Computed values

NaAg<sub>2</sub>SbTe<sub>4</sub> [I-42m]; PBEsol; volume 34 A^3/atom
ordered Ga<sub>0.5</sub>Al<sub>0.5</sub>As [R3m], -2.4% (0001) biaxial strain, out-of-plane dimension fixed; PBE+D3(BJ); calculated electronic band gap 1.2 eV